Computed values

| formula | case | method | remark | E_ad (negative values indicate attraction to the surface) [eV] |
|---|---|---|---|---|
| adsorbed Si2H6 on amorphous SiO2 at an OH coverage of 4.1 groups per nm² | adsorbed as the whole molecule, 0.69 per square nanometre | ωB97M-V//r²SCAN+rVV10 | the same calculation in r2SCAN+rVV10 missed its lab check; one small patch, and a learned potential made the glass; the surface is metastable, as it has a lower form | -0.56 |